compound	symmetry	method	ΔHf [eV atom⁻¹]
Pb2InVO6	P4/mmm	PBEsol	-1.59